{"formula": "CrGa", "sg": "R-3m, No. 166", "xc": "r²SCAN", "resistivity times mean free path along worst axis [×10⁻¹⁶ Ω m²]": 40.1, "spin polarisation of current [%]": -20}
{"formula": "Cu2MgO4", "sg": "R3m, No. 160", "xc": "r²SCAN", "resistivity times mean free path along worst axis [×10⁻¹⁶ Ω m²]": 136}
{"formula": "UCoGa", "sg": "P-62m, No. 189", "xc": "r²SCAN", "resistivity times mean free path along worst axis [×10⁻¹⁶ Ω m²]": 31.6, "spin polarisation of current [%]": -68}
{"formula": "Ca4Ga2Sn5", "sg": "P2/m", "xc": "r²SCAN", "resistivity times mean free path along worst axis [×10⁻¹⁶ Ω m²]": 38.6}
{"formula": "Ta2Se", "sg": "P4/nmm, No. 129", "xc": "r2SCAN+rVV10", "resistivity times mean free path along worst axis [×10⁻¹⁶ Ω m²]": 30.7}
{"formula": "SrMgAu2Ge", "sg": "Imm2, No. 44", "xc": "r²SCAN", "resistivity times mean free path along worst axis [×10⁻¹⁶ Ω m²]": 23.5}
{"formula": "BaCaGa", "sg": "I4mm, No. 107", "xc": "r²SCAN", "resistivity times mean free path along worst axis [×10⁻¹⁶ Ω m²]": 74.0}
{"formula": "Pd2AlSn4", "sg": "R-3m", "xc": "r²SCAN", "resistivity times mean free path along worst axis [×10⁻¹⁶ Ω m²]": 16.3}